Simulation summary

[HSE12s] tetragonal AgBaMg(100) slab [P4/nmm], 9.4 Å thick film: E_vac − E_F = 2.75 eV